Computed values

alpha-quartz SiO2 (P3221), Al on Si's site next to S on O's site, charge +1, C1 symmetry by RPBE at r2SCAN's lattice (remark: the structure may be metastable in r2SCAN) → mean distance from Al to 2 O neighbours (for the defect's Al) 1.703 Å